Calculated properties

Calculations on the reaction H2* → 2 H* on Ru(0001) precovered with 2.5 acac per nm² (1.59 nm² cell, acac: acetylacetonate) with harmonic transition-state theory on r²SCAN+rVV10//rev-vdW-DF2 (remark: the same calculation in rev-vdW-DF2 missed its lab check on clean surfaces' barriers) yield a log10 of the rate constant of the forward reaction in s⁻¹ at 200 °C of 13.0, a log10 of the rate constant of the forward reaction in s⁻¹ at 300 °C of 13.1, a log10 of the rate constant of the forward reaction in s⁻¹ at 400 °C of 13.1, a log10 of the reverse reaction rate per site in s⁻¹ at unit coverages and 300 °C of 7.0 and a decadic logarithm of the reactive sticking coefficient at 300 °C in the absence of blocking by the layer of 0.0.

Calculations on the reaction Mo(CH2CHCH2)* → Mo(CH2CCH2)* + H* on Mo(111) with harmonic transition-state theory on r²SCAN+rVV10//rev-vdW-DF2 (remark: the same calculation in rev-vdW-DF2 missed its lab check on barriers) yield a log10 of the rate constant of the forward reaction in s⁻¹ at 200 °C of 5.5, a log10 of the rate constant of the forward reaction in s⁻¹ at 300 °C of 6.7, a log10 of the rate constant of the forward reaction in s⁻¹ at 400 °C of 7.6 and a log10 of the reverse reaction rate per site in s⁻¹ at unit coverages and 300 °C of 4.7.